Computed values

RPBE ΔSCF on r2SCAN+rVV10 geometries gives a surface W atom (bonded to H and 10 W, and to Si of the adsorbate; 0.1 Å above the adsorbate-free surface's top heavy atom; one of 3 alike) beside reacted SiH2 (split into Si (on W) and 2 × H (on W)) on pristine tungsten (110) substrate (adsorbed at an areal density of 0.88/nm²) (remark: its lab check passed, but had no case like this; other products may be lower) a W 4f7/2 core-level binding energy relative to E_F (calibrated against one experimental peak) of 31.30 eV and a W 4f7/2 chemical shift referenced to the substrate's own W 4f7/2 line of -0.09 eV.